First-principles data

| Crystal | Symmetry | System | Functional | Remark | Volume [Å³ per atom] |
|---|---|---|---|---|---|
| CdZn2Se3 | P3m1 | +1.5% uniaxial strain along [11-20] | Stillinger-Weber (force field) | - | 24 |
| B2CrZr2 | P4/mbm | +3% (001) biaxial strain | PET-OMat-S (machine-learned potential) | not the ground state | 14 |